Rb5CoTeO2 (P4/mmm) by TASK -> largest spin moment on one atom 1.966 μB
CdI2-type VBr2 (P-3m1), 2D form, 2 layers by MS0 (remark: not the ground state) -> largest spin moment on one atom 2.681 μB
Cs2RuF2I2Br2 (Fmmm) by GGA-PBEsol -> largest spin moment on one atom 1.516 μB
(010) double perovskite Ca2NiWO6 surface, 11.0 Å film by HLE16 -> largest spin moment on one atom 1.491 μB
Y2NiF8 (C2/m), (110) surface, 5.5 Å film by GGA-PBEsol -> largest spin moment on one atom 1.668 μB
(11-20) NaFeO6I surface (P312), 7.5 Å film by GGA-PBEsol -> largest spin moment on one atom 3.821 μB
double perovskite LiLa2ReO6 by r2SCAN meta-GGA -> largest spin moment on one atom 1.032 μB
Ni2GeO4 (Fd-3m) by BEEF-vdW -> largest spin moment on one atom 1.573 μB; vs expt.: ordered moment = 2.2 μB (spinel, for Ni, neutron diffraction)
ordered Hf0.8Zr0.2Co (P4/mmm) by HSE06 hybrid DFT -> largest spin moment on one atom 1.694 μB
K2VCl3F (Immm), (010) surface, 7.3 Å film by LDA+U (remark: not the ground state) -> largest spin moment on one atom 2.820 μB
Sr3Hf3HO8 (I4/mcm), middle pair by r²SCAN+rVV10 -> largest spin moment on one atom 0.000 μB
TiAg2Al, (110) surface slab, about 8 Å thick by rMS-RPBEl -> largest spin moment on one atom 1.314 μB
Cs2AgVS4 (Fddd), Ti_V, 1 in 4 by r2SCAN meta-GGA -> largest spin moment on one atom 0.084 μB
KCuHfS3 (Cmcm), Cu_Hf (q = 0), 36-atom cell by DD-RSH-CAM -> largest spin moment on one atom 0.785 μB
HfVO4 (C2/m), (100) surface, 6.0 Å film by vdW-DF-cx -> largest spin moment on one atom 0.943 μB
(11-20) BaV2F6 surface (P-31m), 8.3 Å film by GGA-PBEsol (remark: not the ground state) -> largest spin moment on one atom 2.336 μB